crystal; case; method; remark; lg of the substrate-to-substrate uptake rate ratio, Ru(0001) divided by HfO2, T = 150 °C; lg of the substrate-to-substrate uptake rate ratio, Ru(0001) divided by HfO2, T = 250 °C; lg of the substrate-to-substrate uptake rate ratio, Ru(0001) divided by HfO2, T = 350 °C
clean (0001) surface of ruthenium in comparison with amorphous HfO2 bearing 6.7 OH per square nanometer; "initial uptake of tetrakis(dimethylamido)hafnium after the inhibitor thiophene (100 Pa; a layer with a one-molecule gap in each cell wherever it stays), 10 Pa precursor partial pressure"; transition-state theory on optB88-vdW//r²SCAN+rVV10 (no better than guessing on published processes); "r2SCAN+rVV10 missed its lab check on sticking probabilities; first steps on ideal surfaces, not a film's selectivity; one patch of a glass that a learned potential made; this approach missed its lab check on selectivity; uptake on Ru(0001) may be too high"; -0.1; -1.7; -3.1